Calculated properties

According to ωB97M-V/SMD//B3LYP-D4 with no outer waters, the aqueous species Zr(C2H3O2)(OH)2(H2O)5⁺ (dodecahedral, singlet, ligand bound by 1 carboxyl O; ligand, in any protonation state: acetate) has a Wiberg bond order from Zr to the ligand's carboxyl O of 0.45, a lowest Wiberg bond order from Zr to hydroxide of 0.81, a highest Wiberg bond order from Zr to hydroxide of 0.84, a lowest Wiberg bond order from Zr to water of 0.27 and a highest Wiberg bond order from Zr to water of 0.32.